Simulation summary

formula & space group & theory & result \\
\hline
ZrTi2Si & Cmcm & r²SCAN & density 5.06 g/cm³; energy above competing phases 19 meV/atom; cohesive energy 5.54 eV/atom; states at Fermi level 0.75 per eV per atom \\
Ba2LuO3(O2) & Pmn21, No. 31 & r²SCAN & density 6.48 g/cm³; energy above competing phases 64 meV/atom; cohesive energy 5.50 eV/atom \\
Mg5B2 & Cmmm, No. 65 & r²SCAN & density 2.03 g/cm³; energy above competing phases 113 meV/atom; cohesive energy 2.96 eV/atom; states at Fermi level 0.25 per eV per atom \\
Ca4VO5 & R-3m, No. 166 & r²SCAN & density 3.77 g/cm³; energy above competing phases 33 meV/atom; cohesive energy 5.72 eV/atom \\